r2SCAN+rVV10 predicts that wurtzite Al0.67Sc0.33N with La on 8.33% of the cation sites ((0001) film at +2% biaxial strain, one quasi-random Al28Sc16La4N48 cell, single domain) (remark: this method missed its lab check) has an effective piezoelectric coefficient d$_{33}$,f of a clamped film along the film normal of 16.44 pm/V.